Relaxed structures from a DFT study of Re on Hf's site in HfZrO4 (P-1)

They can include metastable forms and reference structures, such as a clean host or a free molecule. Learned potentials proposed many of the starting structures, and made any amorphous part.

A periodic cell (Hf11O48ReZr12, net moment 3 μB), relaxed in HSE06 with forces of up to 0.14 eV/Å left:
72
Lattice="-6.0065 5.1987 -5.2178 -6.0416 -5.2094 -5.2139 -3.3502 0.0228 10.493" pbc="T T T"
O -8.568 -0.866 -7.059
Zr -10.291 0.25 -6.723
Hf -7.379 -2.376 -6.313
Hf -7.342 2.813 -6.291
O -9.056 1.722 -5.997
O -10.93 -1.264 -5.318
O -6.229 -3.886 -5.056
O -6.241 1.245 -5.102
O -11.356 1.283 -5.024
O -8.111 -1.71 -4.444
O -8.073 3.484 -4.409
Hf -9.829 -2.817 -4.118
Hf -9.773 2.381 -4.101
Zr -6.891 -0.263 -3.679
Zr -12.045 -0.215 -3.664
O -8.596 0.87 -3.377
O -5.323 -1.476 -2.762
O -10.468 -1.345 -2.699
O -5.325 3.817 -2.717
O -5.798 1.299 -2.475
O -10.907 1.349 -2.439
O -5.96 -4.02 -2.307
O -12.778 -0.864 -1.761
O -7.628 -0.903 -1.797
O -2.501 -0.877 -1.809
O -7.675 4.272 -1.802
Zr -14.499 0.216 -1.455
Zr -9.339 0.215 -1.482
Zr -4.223 0.195 -1.509
Hf -6.455 -2.43 -1.068
Hf -6.447 2.812 -1.072
O -8.161 1.71 -0.752
O -3.039 1.721 -0.805
O -8.21 -3.468 -0.743
O -4.893 -1.271 -0.108
O -10.04 -1.246 -0.072
O -5.346 1.272 0.14
O -10.489 1.298 0.162
O -12.361 -1.703 0.847
O -7.217 -1.716 0.83
O -7.194 3.493 0.825
Hf -8.939 -2.789 1.139
Hf -8.913 2.4 1.129
Zr -6.018 -0.221 1.535
Zr -11.21 -0.17 1.559
Zr -0.858 -0.19 1.554
O -7.725 0.897 1.85
O -2.6 0.898 1.828
O -12.949 0.988 1.833
O -7.753 -4.301 1.871
O -9.608 -1.314 2.537
O -4.444 -1.337 2.515
O -9.542 3.887 2.544
O -10.067 -3.844 2.798
O -10.044 1.374 2.772
O -4.912 1.354 2.759
O -6.753 -0.877 3.445
Zr -8.46 0.248 3.731
Zr -3.323 0.242 3.725
Hf -5.513 -2.358 4.145
Hf -5.552 2.832 4.173
O -7.26 -3.465 4.465
O -7.28 1.749 4.459
O -9.081 -1.266 5.147
O -3.996 -1.245 5.14
O -9.117 3.962 5.161
O -4.474 1.299 5.389
O -6.292 -1.699 6.066
Re -7.964 -2.701 6.154
Hf -8.032 2.393 6.362
Zr -5.114 -0.181 6.794
O -6.847 0.884 7.076

A periodic cell (Hf11O48ReZr12, charge -1, net moment 2 μB), relaxed in HSE06 with forces of up to 0.21 eV/Å left:
72
Lattice="-6.0065 5.1987 -5.2178 -6.0416 -5.2094 -5.2139 -3.3502 0.0228 10.493" pbc="T T T"
O -8.578 -0.869 -7.035
Zr -10.286 0.258 -6.733
Hf -7.378 -2.387 -6.305
Hf -7.352 2.824 -6.286
O -9.068 1.736 -5.979
O -10.954 -1.256 -5.318
O -6.359 -3.913 -5.123
O -6.261 1.261 -5.086
O -11.369 1.292 -5.018
O -8.143 -1.715 -4.43
O -8.085 3.493 -4.401
Hf -9.855 -2.816 -4.121
Hf -9.785 2.387 -4.085
Zr -6.899 -0.282 -3.678
Zr -12.067 -0.21 -3.658
O -8.612 0.872 -3.372
O -5.35 -1.436 -2.715
O -10.491 -1.342 -2.702
O -5.336 3.828 -2.719
O -5.825 1.314 -2.47
O -10.93 1.352 -2.432
O -5.973 -4.008 -2.309
O -12.795 -0.857 -1.754
O -7.665 -0.908 -1.79
O -2.514 -0.865 -1.794
O -7.689 4.283 -1.8
Zr -14.529 0.235 -1.451
Zr -9.364 0.219 -1.48
Zr -4.252 0.195 -1.514
Hf -6.467 -2.418 -1.067
Hf -6.464 2.825 -1.075
O -8.177 1.715 -0.751
O -3.085 1.742 -0.814
O -8.223 -3.468 -0.746
O -10.058 -1.253 -0.082
O -4.909 -1.266 -0.088
O -5.379 1.272 0.141
O -10.5 1.294 0.166
O -7.237 -1.714 0.832
O -7.211 3.49 0.83
O -12.368 -1.721 0.853
Hf -8.97 -2.79 1.136
Hf -8.935 2.401 1.137
Zr -6.04 -0.219 1.547
Zr -0.86 -0.17 1.542
Zr -11.241 -0.164 1.58
O -7.746 0.896 1.845
O -2.624 0.899 1.823
O -7.774 -4.304 1.856
O -12.916 0.956 1.869
O -9.617 -1.314 2.534
O -4.467 -1.336 2.528
O -9.556 3.885 2.551
O -10.084 -3.83 2.772
O -10.055 1.378 2.787
O -4.937 1.358 2.757
O -6.773 -0.867 3.45
Zr -8.491 0.247 3.744
Zr -3.343 0.246 3.719
Hf -5.554 -2.355 4.174
Hf -5.575 2.835 4.169
O -7.302 -3.461 4.435
O -7.303 1.755 4.46
O -9.144 -1.226 5.13
O -3.984 -1.247 5.133
O -9.122 3.963 5.167
O -4.494 1.291 5.373
O -6.269 -1.688 6.066
Re -8.005 -2.716 6.156
Hf -8.048 2.396 6.371
Zr -5.141 -0.204 6.786
O -6.878 0.879 7.073

A periodic cell (Hf11O48ReZr12, charge -2, net moment 1 μB), relaxed in HSE06 with forces of up to 0.21 eV/Å left:
72
Lattice="-6.0065 5.1987 -5.2178 -6.0416 -5.2094 -5.2139 -3.3502 0.0228 10.493" pbc="T T T"
O -8.537 -0.835 -7.034
Zr -10.265 0.257 -6.772
Hf -7.384 -2.393 -6.335
Hf -7.324 2.819 -6.299
O -9.057 1.738 -6.014
O -10.941 -1.232 -5.326
O -6.62 -4 -5.181
O -6.243 1.198 -5.102
O -11.368 1.292 -5.071
O -8.136 -1.707 -4.436
O -8.055 3.477 -4.4
Hf -9.837 -2.807 -4.132
Hf -9.765 2.384 -4.106
Zr -6.882 -0.289 -3.669
Zr -12.067 -0.201 -3.655
O -8.591 0.881 -3.381
O -10.485 -1.34 -2.712
O -5.287 3.869 -2.715
O -5.417 -1.24 -2.579
O -5.849 -3.842 -2.456
O -10.901 1.362 -2.475
O -5.822 1.39 -2.489
O -7.727 -0.931 -1.789
O -2.519 -0.865 -1.782
O -7.623 4.34 -1.779
O -12.785 -0.863 -1.747
Zr -9.358 0.225 -1.499
Zr -4.265 0.202 -1.523
Hf -6.439 -2.368 -1.064
Hf -6.443 2.841 -1.075
O -3.133 1.811 -0.855
O -8.189 -3.463 -0.769
O -8.162 1.735 -0.764
O -10.053 -1.265 -0.092
O -4.875 -1.26 -0.049
O -5.383 1.269 0.14
O -10.46 1.277 0.152
O -7.218 -1.707 0.841
O -12.321 -1.791 0.874
O -7.181 3.464 0.851
Hf -8.956 -2.826 1.118
Hf -8.912 2.392 1.15
Zr -0.819 -0.164 1.531
Zr -11.18 -0.199 1.554
Zr -6.016 -0.215 1.563
O -7.776 -4.329 1.812
O -12.896 0.81 1.765
O -2.625 0.903 1.824
O -7.739 0.872 1.854
O -9.572 -1.337 2.529
O -4.417 -1.331 2.535
O -9.587 3.848 2.556
O -10.082 -3.831 2.732
O -10.039 1.344 2.784
O -4.93 1.364 2.75
O -6.715 -0.828 3.479
Zr -3.324 0.258 3.717
Zr -8.516 -4.903 3.825
Zr -8.48 0.197 3.76
O -7.165 -3.444 4.224
Hf -5.495 -2.338 4.177
Hf -5.584 2.827 4.159
O -7.307 1.742 4.452
O -9.118 -1.35 5.146
O -3.942 -1.246 5.155
O -9.099 3.902 5.172
O -4.479 1.26 5.351
Re -8.1 -3.126 5.932
O -6.284 -1.832 6.072
Hf -8.041 2.399 6.362
Zr -5.183 -0.28 6.775
O -6.888 0.834 7.044

A periodic cell (Hf11O48ReZr12, charge -3), relaxed in HSE06 with forces of up to 0.17 eV/Å left:
72
Lattice="-6.0065 5.1987 -5.2178 -6.0416 -5.2094 -5.2139 -3.3502 0.0228 10.493" pbc="T T T"
O -8.551 -0.842 -7.072
Zr -10.253 0.297 -6.73
Hf -7.323 2.866 -6.289
O -9.03 1.752 -5.964
O -10.933 -1.225 -5.316
O -6.54 -3.929 -5.137
O -6.247 1.253 -5.091
O -11.336 1.333 -4.997
O -8.124 -1.67 -4.474
O -8.064 3.538 -4.415
Hf -9.806 -2.794 -4.144
Hf -9.75 2.409 -4.065
Zr -6.871 -0.284 -3.667
Zr -12.042 -0.192 -3.636
O -8.548 0.925 -3.347
O -10.466 -1.325 -2.73
O -5.3 3.851 -2.711
O -5.404 -1.322 -2.636
O -5.805 1.361 -2.479
O -10.849 1.357 -2.432
O -5.981 -4 -2.259
O -12.856 -1.047 -1.903
O -7.73 -0.971 -1.829
O -2.522 -0.856 -1.789
O -7.696 4.265 -1.844
Zr -4.253 0.204 -1.521
Zr -9.324 0.253 -1.464
Zr -14.432 0.36 -1.32
Hf -6.453 -2.391 -1.06
Hf -6.432 2.87 -1.086
O -3.089 1.789 -0.847
O -8.187 -3.521 -0.689
O -8.075 1.696 -0.733
O -12.697 1.076 -0.542
O -10.081 -1.256 -0.118
O -4.891 -1.248 -0.073
O -5.353 1.298 0.147
O -10.326 1.296 0.215
O -7.235 3.616 0.74
O -12.371 -1.721 0.828
O -7.266 -1.632 0.786
Hf -8.964 -2.793 1.145
Hf -8.887 2.443 1.15
Zr -6.017 -0.21 1.548
Zr -11.281 -0.121 1.51
Zr -0.812 -0.135 1.549
O -2.606 0.941 1.849
O -12.963 0.95 1.888
O -7.681 0.979 1.894
O -7.651 -4.132 2
O -9.604 -1.275 2.491
O -4.458 -1.31 2.509
O -9.587 3.89 2.541
O -10.093 -3.823 2.713
O -10.041 1.394 2.803
O -4.917 1.365 2.757
O -6.788 -0.889 3.404
Zr -3.347 0.226 3.724
Zr -8.497 0.253 3.731
Hf -10.675 -2.357 4.139
Hf -5.579 2.831 4.142
Hf -5.676 -2.405 4.239
O -7.27 1.69 4.502
O -4.001 -1.269 5.12
O -9.099 -1.249 5.132
O -9.086 3.945 5.182
O -4.477 1.268 5.367
Re -7.979 -2.961 5.739
O -6.283 -1.78 6.094
Hf -8.038 2.394 6.368
Zr -5.145 -0.24 6.777
O -6.871 0.865 7.068

A periodic cell (Hf11O48ReZr12, charge -1), relaxed in HSE06 with forces of up to 0.19 eV/Å left:
72
Lattice="-6.0065 5.1987 -5.2178 -6.0416 -5.2094 -5.2139 -3.3502 0.0228 10.493" pbc="T T T"
O -8.561 -0.87 -7.017
Zr -10.247 0.263 -6.765
Hf -7.364 -2.393 -6.302
Hf -7.346 2.82 -6.293
O -9.06 1.74 -5.981
O -10.949 -1.252 -5.327
O -6.379 -3.927 -5.151
O -11.382 1.286 -5.081
O -6.256 1.261 -5.086
O -8.15 -1.71 -4.431
O -8.082 3.488 -4.394
Hf -9.846 -2.809 -4.126
Hf -9.792 2.386 -4.088
Zr -6.881 -0.292 -3.685
Zr -12.06 -0.21 -3.667
O -8.619 0.875 -3.377
O -10.494 -1.34 -2.71
O -5.313 -1.325 -2.666
O -5.333 3.87 -2.726
O -5.865 -3.836 -2.52
O -5.823 1.353 -2.473
O -10.954 1.35 -2.442
O -12.801 -0.873 -1.768
O -7.678 -0.915 -1.804
O -2.507 -0.855 -1.782
O -7.648 4.335 -1.793
Zr -14.523 0.244 -1.457
Zr -9.367 0.227 -1.495
Zr -4.256 0.209 -1.507
Hf -6.46 -2.38 -1.066
Hf -6.457 2.837 -1.079
O -8.188 -3.487 -0.755
O -8.178 1.728 -0.759
O -3.08 1.754 -0.812
O -10.048 -1.264 -0.092
O -4.903 -1.262 -0.066
O -5.381 1.275 0.143
O -10.494 1.279 0.166
O -7.24 -1.702 0.815
O -7.224 3.506 0.822
O -12.352 -1.739 0.852
Hf -8.967 -2.803 1.124
Hf -8.93 2.392 1.137
Zr -0.865 -0.171 1.517
Zr -11.219 -0.181 1.579
Zr -6.03 -0.222 1.56
O -2.628 0.894 1.822
O -7.749 -4.278 1.877
O -12.878 0.892 1.873
O -7.739 0.897 1.857
O -9.6 -1.33 2.538
O -4.46 -1.342 2.539
O -9.57 3.874 2.539
O -10.087 -3.841 2.754
O -10.049 1.367 2.789
O -4.936 1.353 2.76
O -6.783 -0.889 3.452
Zr -3.353 0.234 3.722
Zr -8.496 0.229 3.758
Hf -5.611 -2.388 4.213
Hf -5.579 2.83 4.166
O -7.338 -3.486 4.536
O -7.298 1.738 4.469
O -4.045 -1.267 5.144
O -9.147 -1.242 5.161
O -9.12 3.957 5.159
O -4.479 1.274 5.366
O -6.377 -1.725 6.098
Re -8.124 -2.804 6.31
Hf -8.046 2.406 6.372
Zr -5.177 -0.229 6.785
O -6.872 0.894 7.079

A periodic cell (Hf11O48ReZr12, charge +3), relaxed in DD-RSH-CAM:
72
Lattice="-6.0065 5.1987 -5.2178 -6.0416 -5.2094 -5.2139 -3.3502 0.0228 10.493" pbc="T T T"
O -8.583 -0.861 -7.122
Zr -10.285 0.168 -6.652
Hf -7.39 -2.319 -6.336
Hf -7.359 2.792 -6.306
O -9.066 1.673 -6.013
O -10.935 -1.282 -5.308
O -11.387 1.25 -5.075
O -6.226 1.271 -5.104
O -6.118 -3.814 -4.927
O -8.143 -1.648 -4.497
O -8.131 3.496 -4.449
Hf -9.81 -2.81 -4.076
Hf -9.819 2.387 -4.134
Zr -12.059 -0.234 -3.661
Zr -6.946 -0.196 -3.739
O -8.611 0.901 -3.384
O -5.278 -1.565 -2.963
O -10.482 -1.341 -2.691
O -5.346 3.848 -2.701
O -5.738 -3.853 -2.503
O -10.918 1.346 -2.453
O -5.76 1.28 -2.465
O -7.579 -0.91 -1.865
O -2.543 -0.928 -1.865
O -12.79 -0.88 -1.773
O -7.674 4.271 -1.812
Zr -14.483 0.163 -1.481
Zr -9.333 0.214 -1.508
Zr -4.163 0.267 -1.467
Hf -6.462 2.783 -1.052
Hf -6.508 -2.421 -1.029
O -8.166 -3.535 -0.708
O -8.171 1.69 -0.734
O -2.97 1.684 -0.733
O -4.925 -1.27 -0.185
O -10.008 -1.256 -0.076
O -10.525 1.286 0.152
O -5.314 1.294 0.167
O -7.22 -1.701 0.806
O -12.371 -1.632 0.822
O -7.235 3.517 0.798
Hf -8.906 -2.818 1.149
Hf -8.924 2.39 1.131
Zr -11.073 -0.231 1.518
Zr -6.029 -0.2 1.539
Zr -0.943 -0.269 1.579
O -12.969 1.079 1.773
O -7.715 -4.268 1.935
O -7.722 0.915 1.879
O -2.558 0.936 1.895
O -9.606 -1.333 2.52
O -4.471 -1.338 2.492
O -9.56 3.883 2.542
O -10.066 -3.879 2.842
O -4.889 1.344 2.788
O -10.052 1.353 2.759
O -6.767 -0.891 3.438
Zr -3.36 0.223 3.745
Zr -8.43 0.251 3.748
Hf -5.578 -2.396 4.112
Hf -5.548 2.827 4.182
O -7.258 1.736 4.505
O -7.393 -3.4 4.571
O -9.112 -1.305 5.132
O -4.175 -1.263 5.174
O -9.172 3.994 5.17
O -4.44 1.305 5.419
O -6.585 -1.791 6.079
Re -8.036 -2.846 6.373
Hf -8.012 2.414 6.365
Zr -5.112 -0.141 6.84
O -6.809 0.926 7.114

A periodic cell (Hf11O48ReZr12, charge +2, net moment 1 μB), relaxed in DD-RSH-CAM with forces of up to 0.37 eV/Å left:
72
Lattice="-6.0065 5.1987 -5.2178 -6.0416 -5.2094 -5.2139 -3.3502 0.0228 10.493" pbc="T T T"
O -8.577 -0.876 -7.102
Zr -10.27 0.189 -6.681
Hf -7.378 -2.354 -6.318
Hf -7.353 2.793 -6.311
O -9.055 1.677 -6.002
O -10.934 -1.282 -5.321
O -11.377 1.255 -5.087
O -6.219 1.254 -5.102
O -6.142 -3.864 -4.998
O -8.135 -1.67 -4.478
O -8.114 3.494 -4.443
Hf -9.814 -2.815 -4.096
Hf -9.803 2.377 -4.122
Zr -12.056 -0.226 -3.663
Zr -6.901 -0.239 -3.723
O -8.598 0.893 -3.379
O -5.24 -1.452 -2.867
O -10.486 -1.338 -2.699
O -5.342 3.867 -2.721
O -5.739 -3.815 -2.55
O -5.766 1.311 -2.472
O -10.919 1.351 -2.447
O -12.798 -0.883 -1.781
O -7.596 -0.902 -1.846
O -2.523 -0.912 -1.847
O -7.655 4.293 -1.816
Zr -14.498 0.187 -1.475
Zr -9.33 0.221 -1.51
Zr -4.189 0.234 -1.499
Hf -6.473 -2.396 -1.061
Hf -6.455 2.798 -1.063
O -8.151 -3.521 -0.723
O -8.165 1.702 -0.738
O -2.985 1.679 -0.743
O -10.019 -1.257 -0.083
O -4.911 -1.272 -0.148
O -10.501 1.285 0.161
O -5.326 1.283 0.155
O -7.219 -1.688 0.79
O -12.374 -1.631 0.814
O -7.229 3.524 0.796
Hf -8.907 -2.813 1.14
Hf -8.914 2.39 1.133
Zr -11.099 -0.221 1.531
Zr -6.022 -0.21 1.542
Zr -0.926 -0.245 1.549
O -12.948 1.043 1.828
O -7.705 -4.253 1.936
O -7.714 0.916 1.886
O -2.566 0.928 1.879
O -9.605 -1.33 2.521
O -4.463 -1.341 2.505
O -9.564 3.883 2.532
O -10.058 -3.871 2.823
O -10.042 1.349 2.771
O -4.888 1.349 2.778
O -6.773 -0.91 3.429
Zr -3.343 0.233 3.738
Zr -8.437 0.235 3.753
Hf -5.575 -2.386 4.144
Hf -5.552 2.832 4.173
O -7.252 1.722 4.503
O -7.351 -3.433 4.613
O -9.111 -1.318 5.153
O -4.135 -1.264 5.159
O -9.161 3.969 5.152
O -4.435 1.299 5.405
O -6.542 -1.72 6.089
Re -8.027 -2.847 6.36
Hf -8.015 2.412 6.362
Zr -5.143 -0.17 6.817
O -6.794 0.96 7.123

A periodic cell (Hf11O48ReZr12, charge +1, net moment 2 μB), relaxed in DD-RSH-CAM with forces of up to 0.25 eV/Å left:
72
Lattice="-6.0065 5.1987 -5.2178 -6.0416 -5.2094 -5.2139 -3.3502 0.0228 10.493" pbc="T T T"
O -8.572 -0.888 -7.07
Zr -10.25 0.226 -6.735
Hf -7.377 -2.386 -6.311
Hf -7.352 2.795 -6.308
O -9.051 1.689 -5.981
O -10.934 -1.27 -5.333
O -6.231 1.235 -5.096
O -11.381 1.267 -5.1
O -6.209 -3.899 -5.05
O -8.122 -1.689 -4.457
O -8.11 3.49 -4.433
Hf -9.825 -2.812 -4.109
Hf -9.807 2.379 -4.115
Zr -12.06 -0.219 -3.673
Zr -6.914 -0.238 -3.695
O -8.61 0.895 -3.365
O -5.299 -1.408 -2.781
O -10.494 -1.336 -2.708
O -5.348 3.868 -2.733
O -5.758 -3.794 -2.584
O -5.781 1.325 -2.468
O -10.933 1.349 -2.445
O -12.805 -0.891 -1.787
O -7.636 -0.9 -1.825
O -2.526 -0.907 -1.83
O -7.646 4.312 -1.814
Zr -14.503 0.199 -1.468
Zr -9.348 0.224 -1.492
Zr -4.212 0.219 -1.502
Hf -6.47 -2.383 -1.064
Hf -6.453 2.816 -1.066
O -3.012 1.694 -0.763
O -8.161 -3.506 -0.735
O -8.164 1.71 -0.74
O -10.041 -1.258 -0.084
O -4.913 -1.27 -0.118
O -10.488 1.285 0.164
O -5.339 1.279 0.152
O -12.372 -1.677 0.824
O -7.231 -1.686 0.794
O -7.228 3.525 0.798
Hf -8.93 -2.805 1.133
Hf -8.913 2.39 1.133
Zr -11.169 -0.196 1.548
Zr -6.025 -0.216 1.547
Zr -0.917 -0.233 1.526
O -7.719 -4.254 1.925
O -7.713 0.914 1.887
O -2.584 0.918 1.861
O -12.889 0.989 1.861
O -9.613 -1.331 2.54
O -4.466 -1.341 2.517
O -9.576 3.877 2.527
O -10.063 -3.869 2.804
O -10.03 1.35 2.781
O -4.896 1.349 2.774
O -6.782 -0.92 3.431
Zr -3.339 0.236 3.735
Zr -8.451 0.229 3.75
Hf -5.583 -2.39 4.173
Hf -5.562 2.83 4.174
O -7.264 1.714 4.496
O -7.324 -3.486 4.615
O -4.098 -1.266 5.145
O -9.152 3.949 5.146
O -9.095 -1.33 5.187
O -4.447 1.286 5.398
O -6.465 -1.742 6.094
Re -8.063 -2.81 6.329
Hf -8.025 2.402 6.361
Zr -5.16 -0.203 6.8
O -6.824 0.927 7.112

A periodic cell (Hf11O48ReZr12, net moment 3 μB), relaxed in DD-RSH-CAM with forces of up to 0.21 eV/Å left:
72
Lattice="-6.0065 5.1987 -5.2178 -6.0416 -5.2094 -5.2139 -3.3502 0.0228 10.493" pbc="T T T"
O -8.583 -0.887 -7.082
Zr -10.285 0.248 -6.721
Hf -7.381 -2.376 -6.314
Hf -7.348 2.814 -6.293
O -9.044 1.7 -5.975
O -10.942 -1.267 -5.327
O -6.227 1.247 -5.092
O -6.216 -3.89 -5.044
O -11.344 1.285 -5.014
O -8.122 -1.689 -4.467
O -8.088 3.507 -4.433
Hf -9.822 -2.816 -4.115
Hf -9.768 2.381 -4.1
Zr -6.897 -0.263 -3.68
Zr -12.051 -0.215 -3.666
O -8.579 0.892 -3.354
O -5.339 -1.472 -2.772
O -10.484 -1.342 -2.708
O -5.342 3.816 -2.726
O -5.781 1.294 -2.465
O -10.891 1.347 -2.429
O -5.948 -4.03 -2.296
O -12.795 -0.887 -1.786
O -7.646 -0.927 -1.822
O -2.516 -0.898 -1.833
O -7.69 4.25 -1.824
Zr -14.493 0.217 -1.457
Zr -9.332 0.216 -1.481
Zr -4.213 0.197 -1.506
Hf -6.459 -2.431 -1.073
Hf -6.452 2.812 -1.072
O -3.022 1.7 -0.78
O -8.196 -3.492 -0.719
O -8.146 1.687 -0.728
O -4.906 -1.272 -0.119
O -10.052 -1.248 -0.083
O -10.477 1.302 0.172
O -5.333 1.275 0.152
O -12.375 -1.678 0.822
O -7.231 -1.693 0.804
O -7.208 3.515 0.802
Hf -8.933 -2.788 1.139
Hf -8.908 2.4 1.13
Zr -6.025 -0.222 1.534
Zr -11.216 -0.169 1.558
Zr -0.865 -0.193 1.556
O -7.736 -4.278 1.894
O -7.708 0.92 1.875
O -2.584 0.921 1.854
O -12.94 1.01 1.852
O -9.624 -1.311 2.527
O -4.462 -1.335 2.506
O -9.558 3.891 2.535
O -10.052 -3.847 2.806
O -10.028 1.371 2.781
O -4.895 1.351 2.769
O -6.769 -0.9 3.421
Zr -8.454 0.248 3.732
Zr -3.315 0.241 3.727
Hf -5.52 -2.358 4.144
Hf -5.557 2.833 4.171
O -7.249 -3.485 4.491
O -7.265 1.725 4.484
O -9.091 -1.272 5.137
O -4.009 -1.247 5.13
O -9.129 3.96 5.151
O -4.462 1.302 5.399
O -6.306 -1.677 6.042
Re -7.963 -2.696 6.152
Hf -8.026 2.393 6.363
Zr -5.121 -0.182 6.794
O -6.828 0.91 7.102

A periodic cell (Hf11O48ReZr12, charge -1, net moment 2 μB), relaxed in DD-RSH-CAM:
72
Lattice="-6.0065 5.1987 -5.2178 -6.0416 -5.2094 -5.2139 -3.3502 0.0228 10.493" pbc="T T T"
O -8.593 -0.892 -7.057
Zr -10.282 0.258 -6.732
Hf -7.382 -2.392 -6.303
Hf -7.361 2.825 -6.287
O -9.056 1.714 -5.961
O -10.966 -1.261 -5.327
O -6.34 -3.921 -5.117
O -6.248 1.264 -5.079
O -11.358 1.294 -5.009
O -8.15 -1.695 -4.449
O -8.1 3.515 -4.425
Hf -9.847 -2.815 -4.12
Hf -9.783 2.387 -4.088
Zr -6.909 -0.276 -3.677
Zr -12.073 -0.209 -3.663
O -8.6 0.896 -3.349
O -5.373 -1.423 -2.718
O -10.508 -1.339 -2.713
O -5.355 3.825 -2.729
O -5.808 1.31 -2.46
O -10.913 1.349 -2.422
O -5.967 -4.021 -2.293
O -12.811 -0.881 -1.781
O -7.683 -0.933 -1.816
O -2.529 -0.885 -1.82
O -7.701 4.262 -1.824
Zr -14.522 0.234 -1.451
Zr -9.356 0.219 -1.478
Zr -4.243 0.199 -1.509
Hf -6.474 -2.421 -1.067
Hf -6.471 2.823 -1.074
O -3.069 1.72 -0.787
O -8.211 -3.491 -0.724
O -8.163 1.692 -0.729
O -10.068 -1.255 -0.094
O -4.923 -1.266 -0.1
O -10.489 1.297 0.176
O -5.365 1.275 0.154
O -12.384 -1.696 0.828
O -7.252 -1.69 0.809
O -7.224 3.513 0.808
Hf -8.963 -2.789 1.135
Hf -8.929 2.402 1.133
Zr -6.049 -0.22 1.544
Zr -0.867 -0.169 1.542
Zr -11.247 -0.168 1.579
O -2.611 0.92 1.848
O -7.757 -4.28 1.882
O -7.731 0.92 1.869
O -12.907 0.967 1.89
O -9.63 -1.311 2.528
O -4.483 -1.333 2.515
O -9.573 3.886 2.54
O -10.062 -3.831 2.782
O -10.041 1.377 2.794
O -4.919 1.356 2.767
O -6.791 -0.89 3.426
Zr -8.485 0.249 3.742
Zr -3.335 0.242 3.724
Hf -5.556 -2.353 4.173
Hf -5.579 2.836 4.17
O -7.289 -3.48 4.466
O -7.287 1.73 4.482
O -9.158 -1.226 5.12
O -3.992 -1.249 5.122
O -9.135 3.957 5.156
O -4.481 1.296 5.383
O -6.273 -1.664 6.041
Re -8.007 -2.704 6.165
Hf -8.043 2.395 6.37
Zr -5.143 -0.2 6.783
O -6.858 0.904 7.099

A periodic cell (Hf11O48ReZr12, charge -2, net moment 1 μB), relaxed in DD-RSH-CAM:
72
Lattice="-6.0065 5.1987 -5.2178 -6.0416 -5.2094 -5.2139 -3.3502 0.0228 10.493" pbc="T T T"
O -8.553 -0.861 -7.055
Zr -10.259 0.257 -6.772
Hf -7.388 -2.398 -6.33
Hf -7.334 2.824 -6.3
O -9.043 1.717 -5.996
O -10.955 -1.237 -5.337
O -6.598 -4.001 -5.179
O -6.229 1.204 -5.093
O -11.357 1.295 -5.06
O -8.146 -1.691 -4.452
O -8.07 3.495 -4.42
Hf -9.833 -2.807 -4.134
Hf -9.766 2.385 -4.11
Zr -6.892 -0.288 -3.67
Zr -12.073 -0.2 -3.662
O -8.578 0.904 -3.358
O -10.505 -1.338 -2.724
O -5.309 3.874 -2.726
O -5.439 -1.226 -2.58
O -10.884 1.357 -2.467
O -5.803 1.394 -2.48
O -5.851 -3.862 -2.431
O -7.749 -0.956 -1.815
O -12.802 -0.887 -1.772
O -2.53 -0.881 -1.804
O -7.641 4.318 -1.803
Zr -9.353 0.224 -1.496
Zr -4.262 0.198 -1.523
Hf -6.443 -2.367 -1.064
Hf -6.451 2.842 -1.075
O -3.121 1.784 -0.83
O -8.177 -3.483 -0.747
O -8.148 1.71 -0.744
O -10.065 -1.267 -0.102
O -4.888 -1.262 -0.056
O -5.372 1.272 0.15
O -10.449 1.278 0.162
O -12.337 -1.766 0.849
O -7.233 -1.687 0.819
O -7.195 3.487 0.829
Hf -8.952 -2.827 1.119
Hf -8.907 2.391 1.144
Zr -0.834 -0.16 1.527
Zr -11.185 -0.205 1.554
Zr -6.024 -0.216 1.557
O -7.76 -4.311 1.834
O -12.887 0.815 1.783
O -2.615 0.924 1.847
O -7.724 0.897 1.875
O -9.585 -1.333 2.522
O -4.434 -1.327 2.526
O -9.599 3.848 2.547
O -10.055 -3.83 2.747
O -10.026 1.345 2.793
O -4.915 1.36 2.758
O -6.733 -0.851 3.453
Zr -3.318 0.258 3.723
Zr -8.504 -4.903 3.827
Zr -8.475 0.198 3.758
O -7.146 -3.473 4.244
Hf -5.5 -2.336 4.177
Hf -5.585 2.826 4.162
O -7.294 1.721 4.471
O -9.137 -1.345 5.131
O -3.947 -1.247 5.144
O -9.108 3.902 5.165
O -4.466 1.265 5.361
Re -8.085 -3.106 5.942
O -6.271 -1.807 6.054
Hf -8.034 2.398 6.362
Zr -5.183 -0.275 6.774
O -6.869 0.86 7.07
